Calculated properties

According to r2SCAN, As2TeSe2 (space group P2_1/c) has a magnetization M of 0.00 μ_B/atom. At the vdW-DF3-opt2 level, 1T-platinum ditelluride shows a magnetization M of 0.00 μ_B/atom.